Task: estimate the PET-OMat-S (machine-learned potential) result for an ultrathin sheet of GaSe (+1.5% biaxial strain in its plane).
Answer: energy relative to the unstrained cell 3.675 meV/atom and mean in-plane stress, positive in tension 1.192 N/m

Q: What does SevenNet-0 (machine-learned potential) give for RbNaH2O2 (No. 6) (-3% uniaxial strain along [001], other dimensions held)?
A: The energy relative to the unstrained cell is 1.622 meV/atom and the uniaxial stress, positive in tension is -1.048 GPa.